Crystal, Functional, Remark, Zero-point correction to the barrier to pass through the sheet from where it lands [eV]
one N atom on defective freestanding ML h-BN (single V_B), r2SCAN+rVV10, "only between two bound sites, not for getting free; leaving the opening costs more; changing places with one of the sheet's atoms may be far easier", -0.01